Computed values

## theta-Al2O3, O-site F adjacent to O-site N (FO–NO), charge +1, spin 1/2, on the O site with 3 Al at a mean 1.83 Å and the O site with 3 Al at a mean 1.79 Å, about C1 symmetry, nucleus: Al with 3 O at 1.75 to 1.79 Å and 1 N at 1.83 Å, 1.83 Å from the atom with the most spin
DD-PBE0 on HSE06 geometries results
remark: the isotropic part lacks core polarization
isotropic ²⁷Al hyperfine coupling a: -34.3 MHz
axial ²⁷Al hyperfine coupling b (A∥ = a + 2b): -0.78 MHz

## AlN, Al-site K (KAl), charge +1, spin 3/2, about C3v symmetry, nucleus: Al with 4 N at 1.86 to 1.91 Å, 1.91 Å from the atom with the most spin, mean of 3 alike
PBEsol on HSE06 geometries results
remark: a state with opposed spins is lower; the ground state is unsure; the isotropic part lacks core polarization
isotropic ²⁷Al hyperfine coupling a: -5.55 MHz
axial ²⁷Al hyperfine coupling b (A∥ = a + 2b): 0.20 MHz